Simulation summary

chlorine interstitial (Cl_i) in amorphous Ga-Zn oxide with Ga:Zn = 1:1, at a site where it rests at charge -1 as a chloride ion, with Cl bonded to Zn at 2.27 Å, Zn at 2.59 Å, Zn at 2.73 Å, Fermi level at the conduction band minimum, against ½Cl2 by DD-PBE0 (remark: a learned potential made the glass; not checked against measurements; one site in one model; includes a lasting rearrangement of the glass) => defect formation energy E^f[X^q] for q = -1 -2.79 eV
cyclo-CH2CH2CH2CH2CH/RuAl(110) (Al/Ru termination) by rev-vdW-DF2 (remark: this method missed its lab check) => formation energy with CH4(g) and H2(g) as reference states 3.19 eV